Calculated properties

crystal & system & theory & remark & result \\
\hline
single adatom of Pt on a one-layer-thick MoS$_{2}$ sheet & unreacted with the surface & r2SCAN+rVV10 & this method missed its lab check & binding energy relative to the free atom (positive = bound) 3.11 eV \\
wurtzite GaN with In on 33.3% of the cation sites & (0001) film at +2% biaxial strain, one quasi-random Ga32In16N48 cell, uniform polarization reversal through the layered hexagonal structure & r2SCAN+rVV10 & this method missed its lab check; real films switch at far lower fields & intrinsic coercive field for forward switching, from the steepest slope of the energy path 33.5 MV/cm; intrinsic E$_{c}$ from the steepest slope of the path (backward) 33.9 MV/cm \\
bond scission of adsorbed CHCHCHCHCHC that gives CHCHCH* and CHCHC* on Si-terminated MoSi$_{2}$(112) with the tetragonal crystal structure & - & r2SCAN+rVV10//rev-vdW-DF2 & not checked against measurements & energy change of the surface reaction, each species adsorbed on its own -0.10 eV \\
an isolated pair of neutral Be and Cr atoms & lowest electronic state found, head-on collision, by centre-of-mass energy & scalar-relativistic LDA & not checked against measurements & minimum internuclear distance at a collision energy of 1 eV 1.641 Å; minimum internuclear distance at a collision energy of 3 eV 1.441 Å; minimum internuclear distance at a collision energy of 10 eV 1.121 Å; minimum internuclear distance at a collision energy of 30 eV 0.883 Å; minimum internuclear distance at a collision energy of 100 eV 0.662 Å; minimum internuclear distance at a collision energy of 300 eV 0.4596 Å \\
InAs:Zn (F-43m, N_Zn = 6.6×10²⁰ cm⁻³, 3.7% of In sites) & periodic array of neutral dopants, at the undoped r2SCAN+rVV10 lattice, no spin-orbit coupling & DFT (r2SCAN) & not checked against measurements & E$_{V}$ − E$_{F}$ (undoped host with the same number of holes in jellium) 0.203 eV \\
oxygen vacancy in amorphous In–Ga–O (In:Ga = 1:2) & mean over sites & HISS & a learned potential made the glass; not checked against measurements & lowest single-hop vacancy migration barrier, charge +2 0.79 eV \\
Si & F–As defect pair (F$_{\mathrm{i}}$–As$_{\mathrm{Si}}$), charge 0, C3v symmetry, atom: the defect's F, with 1 Si as neighbours & HSE06 at r2SCAN's lattice & - & Einstein frequency along the stiffest axis (all other atoms fixed, 64-site supercell) 416 cm-1 \\
initially bare W(110), then modified (added F: 1.2 per nm²) & recoil ejection of F from the surface, kick along the outward normal to the F atom, which has 2 F-W bonds to the surface and is outermost, 0.85 nm² cell at 0 K & r2SCAN+rVV10 on r2SCAN geometries & the same calculation in r2SCAN missed its lab check on differences between elements' cohesive energies & energy to remove a neutral F atom to infinity without relaxation 5.18 eV \\